| compound | symmetry | case | functional | remark | result |
|---|---|---|---|---|---|
| gaseous SeF | - | name: selenium monofluoride | r2SCAN-D4//ωB97X-D3(BJ) | this method's mean absolute error is over its lab check's limit | electron affinity (adiabatic) 2.17 eV |
| the gas-phase dissociative electron attachment e⁻ + TaF5(thf) → TaF4(thf) + F⁻ | - | thf: tetrahydrofuran | B2GP-PLYP-D3(BJ)//ωB97X-D3(BJ) | not checked against measurements | thermochemical threshold E_th(0 K) 3.05 eV |
| amorphous Si3N4 with surface densities of 4.3 NH2 and 4.3 NH per nm² | - | tricarbonyl(1,3-cyclohexadiene)ruthenium adsorbed, 1.16 nm² supercell | r2SCAN+rVV10 | one patch of a glass that a learned potential made; the slab has a lower form | closest H···Si contact, H of the molecule to Si of the surface 2.97 Å; Bader net charge of the adsorbate -0.03 e |
| N2OSi2 | Cmc21, #36 | substitutional iron impurity at the silicon site, charge -1, spin 5/2, about C1 symmetry, nucleus: N with 2 Si at 1.67 to 1.68 Å and 1 Fe at 1.89 Å, 1.89 Å from the atom with the most spin | HSE06 | - | isotropic ¹⁴N hfcc 4.25 MHz; b(¹⁴N) in A∥ = a + 2b -0.82 MHz; ∫(ρ↑ − ρ↓) dV over the atom's Voronoi cell 0.167 electrons; spin-up minus spin-down s occupation in the atom's PAW sphere 0.008 electrons; p contribution to the site's PAW-sphere spin magnetisation 0.096 electrons |
| gaseous BH2N(C(CH3)(NCH3))(CH3) | - | 10 Pa in 100 Pa N2 | unimolecular rate theory on ωB97M(2)//PBE0-D3(BJ) | the same calculation in ωB97M-V missed its lab check on main-group rates; faster routes may be missing | upper bound on the total one-step unimolecular decomposition rate constant, as log10(k/s⁻¹), at 100 °C -19.0; upper bound on the total one-step unimolecular decomposition rate constant, as log10(k/s⁻¹), at 200 °C -11.2; upper bound on the total one-step unimolecular decomposition rate constant, as log10(k/s⁻¹), at 300 °C -6.1; upper bound on the total one-step unimolecular decomposition rate constant, as log10(k/s⁻¹), at 400 °C -2.5; temperature for an upper-limit total one-step unimolecular decomposition rate of 0.01 s⁻¹ 415 °C |
| Ru(0001) slab with an ordered (2×2) overlayer of O adatoms in threefold hcp positions (¼ monolayer) | - | Ta atom (bonded to 5 F, and to O of the surface) of intact adsorbed TaF5, coverage 0.99 × 10¹⁴ cm⁻² | RPBE ΔSCF on r2SCAN+rVV10 geometries | not checked against measurements; less sure for a transition metal in a compound | Ta 4f7/2 CLS relative to Ta coordinated to 5 F in an isolated TaF5 molecule, with the pre-adsorption surface work function added -4.12 eV |
| TiN(100) surface without adsorbates | - | reaction H2 → H* + H* (dissociative adsorption), 1.16 nm² surface cell | RPBE//r2SCAN+rVV10 | not checked against measurements; its electronic state is in doubt | adsorption energy before reaction (negative if bound) 0.08 eV |
| low-density a-InGaZnO4 (ρ = 5.24 g/cm³) | - | In atom (bonded to 5 O; 3.88 Å from the defect) at an O vacancy holding one H (charge +1; as H on metal; the missing O was bonded to 1 In, 1 Ga and 1 Zn; nearest metals Zn at 1.9 Å, In at 2.2 Å, Zn at 2.7 Å, Ga at 2.9 Å and In at 3.2 Å) | LAK on r2SCAN geometries | such values missed their lab check, which had only other elements; a learned potential made the glass | ¹¹⁵In quadrupolar coupling constant C_Q 347 MHz |
| silicon (100) surface in the 2×1 reconstruction with one fluorine atom at each end of every dimer | - | etch step (*O)(*Si)(*SiF)SiF + HF(g) → (*Si)(*SiF)SiF2···*OH (HF adding across the Si-O back bond; O inserted in one of its back bonds), 1.18 nm² surface cell | HSE06-D3(BJ)//r2SCAN+rVV10 with a CCSD(T) cluster correction | not checked against measurements | reactant adsorption energy (negative if bound) -0.34 eV; E_rxn (product minus isolated reactants) 0.51 eV |
| clean (-111) face of HfO2 in the monoclinic phase | - | F atom (bonded to Hf of the surface) of reacted MoF6 (split into F5Mo (on Hf and O) and F (on Hf)), coverage 0.76 × 10¹⁴ cm⁻² | HSE06 ΔSCF on r2SCAN+rVV10 geometries | not checked against measurements; other products may be lower | F 1s binding energy minus that of F bonded to Mo in gaseous MoF6 -4.23 eV |
| excess W atom in non-crystalline WSi2 | - | atom relaxed after insertion at the largest voids, unweighted mean over sites | PBEsol on r2SCAN geometries | the same calculation in r2SCAN missed its lab check; a learned potential made the glass; the glass settled further at some sites; single hops understate the barrier to diffusion | lowest hopping barrier (single jump) 1.24 eV; solution energy at the saddle point of the lowest-barrier hop, relative to bulk W 1.29 eV |
| gaseous MoF6 | - | name: molybdenum hexafluoride | ωB97M-V//ωB97X-D3(BJ) | - | contribution of molybdenum 4d atomic orbitals to the molecular orbital holding the excess electron in the relaxed anion 62 %; contribution of fluorine 2p atomic orbitals to the molecular orbital holding the excess electron in the relaxed anion 31 %; portion of the geometry-optimised anion's extra-electron orbital falling outside the shells occupied in the free atoms 7 %; excess-electron orbital RMS radius (optimised anion) 1.3 Å |
| the aqueous equilibrium [NiF3(H2O)3]⁻ + F⁻ ⇌ [NiF4(H2O)2]²⁻ + H2O | - | - | ωB97M-V/SMD//B3LYP-D4 with 12 explicit outer waters | this method missed its lab check; the method's mean absolute error on like measurements is 1.8 log units; a species may have a lower form | base-10 logarithm of the binding constant K at 25 °C -2.7; standard Gibbs free energy of reaction at 25 °C 15.1 kJ/mol |
| 3R-MoS2 | R3m, #160 | substitutional gallium impurity at the molybdenum site | HSE06 | - | nearest-neighbour distance d_NN of Ga (neighbour: S), charge -3 2.41 Å; Ga dopant offset from the lattice site at q = -3 0.01 Å |
| free pair of neutral zinc and tellurium atoms | - | minimum-energy electronic state among those found | scalar-relativistic r2SCAN | - | ε_HOMO(R = 1.3 Å) -6.89 eV; ε_HOMO(R = 1.4 Å) -6.63 eV; ε_HOMO(R = 1.5 Å) -6.42 eV; ε_HOMO(R = 1.6 Å) -6.24 eV; ε_HOMO(R = 1.8 Å) -5.93 eV; ε_HOMO(R = 2 Å) -5.67 eV |
| bare Cu(111) | - | reaction MoCl5 → MoCl5* (between the inhibitors) at a full inhibitor layer of acetic acid (bound by AcOH → C2H3O2* + ½ H2; 6.7 per nm²), less one molecule per cell,, 1.48 nm² cell | rev-vdW-DF2//r2SCAN+rVV10 | not checked against measurements; the inhibitors move aside, over an unknown barrier; the top may be a constrained point on the way into the layer | E_TS relative to the separated reactants -0.50 eV |
| short-circuited Zr(0001)/Hf0.5Zr0.5O2(001)/Zr(0001) capacitor with a polar Pca2_1 film | - | 8 cation planes thick, ordered alloy, hcp Zr strained to fit the film, abrupt single-domain model, polarization counted from cubic fluorite, planes counted from the interface that the polarization points away from | r2SCAN+rVV10 | not checked against measurements; the electrode is strained by up to 6.6%; an electrode reconstructed | out-of-plane polar off-centering of cations relative to anions in cation plane 2 0.32 Å; out-of-plane polar off-centering of cations relative to anions in cation plane 3 0.32 Å; out-of-plane polar off-centering of cations relative to anions in cation plane 4 0.32 Å; out-of-plane polar off-centering of cations relative to anions in cation plane 5 0.32 Å; out-of-plane polar off-centering of cations relative to anions in cation plane 6 0.32 Å; out-of-plane polar off-centering of cations relative to anions in cation plane 7 0.33 Å |
| amorphous Ga2O3 | - | O atom (neighbours Ga at 1.83 Å (which has 4 O), Ga at 1.92 Å (3 O), Ga at 1.92 Å (5 O); 3.17 Å from the defect) at an O vacancy (charge +1; the missing O was bonded to 2 Ga; nearest metals Ga at 1.9 Å, Ga at 2.9 Å, Ga at 3.1 Å, Ga at 3.4 Å and Ga at 3.5 Å) | HSE06 on r2SCAN geometries | not checked against measurements; a learned potential made the glass; this form is never the stable one in HSE06 | isotropic hyperfine interaction constant of the ¹⁷O nucleus -82.0 MHz; ¹⁷O hyperfine coupling A_xx (smallest-magnitude principal value) -70.0 MHz; principal value of A(¹⁷O) with the second-largest magnitude -71.0 MHz; ¹⁷O hyperfine tensor eigenvalue of greatest magnitude -106 MHz |
| α-quartz SiO2 | P3221 | Sn on Si's site next to interstitial O, charge +2, spin 1, about C1 symmetry, nucleus: O with 1 O at 1.22 Å and 1 Si at 1.92 Å, 1.22 Å from the atom with the most spin | PBEsol on HSE06 geometries | - | Fermi contact hyperfine coupling a_iso of ¹⁷O -25.3 MHz; A_dip(¹⁷O) (A∥ = A_iso + 2A_dip) 30.6 MHz; C_Q(¹⁷O) -9.66 MHz; ∫(ρ↑ − ρ↓) dV over the atom's Voronoi cell 0.683 electrons |
| NiSi | Pnma, #62 | substitutional gold impurity at the nickel site, Δμ_i ≤ 0 and vacancy E_f ≥ 0 as the only bounds on the rich limits, no limits from other compounds | PBEsol on r2SCAN geometries | not checked against measurements | Au impurity formation energy in the Ni-rich limit, referenced to bulk Au 1.76 eV; Au impurity formation energy in the Si-rich limit, referenced to bulk Au 0.58 eV |
| diamond-cubic Ge | Fd-3m | Sb on Ge's site, in its lowest form at each charge | DD-r2SCAN | - | one third of the trace of the isotropic elastic dipole tensor, Tr(P)/3, in the +1 charge state with the Fermi energy at the valence-band edge (positive if the defect expands the lattice) 5.9 eV |
| 4H-SiC | P63mc | O on C's site next to interstitial H, 4H polytype, charge +1, on the C site with 4 Si at 1.88 to 1.90 Å, atom: Si with 1 H at 1.77 Å, 3 C at 1.87 to 1.88 Å and 1 O at 1.97 Å, 1.8 Å from the defect | HSE06 ΔSCF on r2SCAN geometries | such values missed their lab check; the frozen core may make Si's shifts 10 to 20% too large | Si 2p binding energy shift with respect to the corresponding site in the pristine bulk 1.44 eV; Si 2p XPS chemical shift vs. the mean of all silicon sites in the defect-free crystal 1.42 eV |
| amorphous In-Ga-Zn oxide (In:Ga:Zn = 2:2:1) | - | O atom (bonded to 2 In, 1 Ga and 1 Zn; 2.51 Å from the defect) at interstitial H (charge -1; as H on metal; nearest metals In at 1.9 Å, In at 2.0 Å, Ga at 2.8 Å, Ga at 3.0 Å and In at 3.3 Å) | r²SCAN | such values missed their lab check; a learned potential made the glass; usually not the lowest form at this charge | ¹⁷O quadrupolar coupling constant C_Q 2.37 MHz; EFG asymmetry parameter η 0.32 |
| clean Mo(110) surface | - | MoCl5 adsorbed on a full inhibitor layer of pinacolborane (bound by HBpin → BC6H12O2* + ½ H2; 2.6 per nm²), less one molecule per cell,, 1.54 nm² supercell | rev-vdW-DF2//r2SCAN+rVV10 | not checked against measurements | adsorption energy for molecular (undissociated) adsorption, negative if favourable -6.29 eV |